Calculations on MgHfPd2 (Fm-3m, cubic) with DFT-HSE06 yield a calculated band gap of 0.0 eV.

Experimentally, Li (bcc, Im-3m) has a band gap of 0 eV (a metal, no gap). Calculations on hcp Li (P6_3/mmc, hexagonal) with GW (G₀W₀@PBE) yield a calculated band gap of 0.0 eV.

Calculations on In4Al3P5As2 (R3m, rhombohedral) (at 6 GPa) with DFT-HSE06 yield a calculated band gap of 1.6 eV.

With DFT-PBEsol, we obtain for Cd4Zn4Se7Te (Pmm2, orthorhombic) ([001], [100] shear strain component = +1.5%) a calculated band gap of 0.6 eV.

Calculations on AuCuZn2 (Pmmn) (-1.6% biaxial strain in the (001) plane) with DFT-HSE06 yield a calculated band gap of 0.0 eV.

With DFT-PBEsol, we obtain for Cr2Ni2C (R-3m) (on the lattice of Cr2Rh2C) a calculated band gap of 0.0 eV.

With vdW-DF2, we obtain for Ni2SnCuIn2 (P3m1, trigonal) a calculated band gap of 0.0 eV.

With SCAN, we obtain for antiperovskite FeCo3N (-1.2% uniaxial deformation along [110]) a calculated band gap of 0.0 eV.

With TM, we obtain for CdTiTeO6 (P-31m) a calculated band gap of 0.0 eV.

With DFT-HSE06, we obtain for Al3BP4 (R3m, rhombohedral) a calculated band gap of 1.9 eV.

When unstrained Cu2ZnGeS4 (orthorhombic, Pmn21) is measured, the band gap is 2.2 eV. Calculations on wurtzite-stannite Cu2ZnGeS4 (uniaxial strain ∥ [010]: +1.6%, transverse dimensions constant) with DFT-HSE06 yield a calculated band gap of 1.8 eV.

Calculations on KAg3ZrSe2S2 (Cmm2, orthorhombic) (biaxial ε∥ = +2%, (001) plane) with r²SCAN0 yield a calculated band gap of 3.0 eV.

With revTPSS, we obtain for PbHgSe2 (P3m1, trigonal) a calculated band gap of 0.5 eV.

Calculations on In3GaAl2As6 (C222, orthorhombic) with evGW@r²SCAN yield a calculated band gap of 1.3 eV.

Calculations on Ga3AlP4 (Cm) with DFT-r2SCAN yield a calculated band gap of 1.8 eV.

With DFT-HSE06, we obtain for HgAlNO (Pmma, orthorhombic) a calculated band gap of 3.2 eV.

With HISS, we obtain for TaMoSi2C4 (P3m1, trigonal) a calculated band gap of 0.0 eV.

Calculations on TbCuAs2 (P4/nmm, tetragonal) with WC yield a calculated band gap of 0.0 eV.

Calculations on WSBr4 (P-1, triclinic) (at 0.5 GPa) with r²SCAN+D3(BJ) yield a calculated band gap of 1.4 eV.

Calculations on C4Cl3CoO4Si (R3) (+1.5% uniaxial strain along [11-20]) with DD-PBE0 yield a calculated band gap of 7.4 eV.

With r²SCANh, we obtain for Cu2CrSe4 (I-42m, tetragonal) (-1% uniaxial deformation along [001]) a calculated band gap of 0.8 eV.

With DFT-HSE06, we obtain for Ga8P7Sb (I-42m, tetragonal) (under biaxial strain of +1.6% in the (001) plane, other dimensions fixed) a calculated band gap of 1.8 eV.

Calculations on a freestanding sheet of NbS2 (uniaxial strain of +2% in the sheet plane, transverse to the shortest primitive vector) with DFT-PBEsol yield a calculated band gap of 0.0 eV.

With HSE03, we obtain for Y2TaNbPb2 (P-4m2, tetragonal) a calculated band gap of 0.0 eV.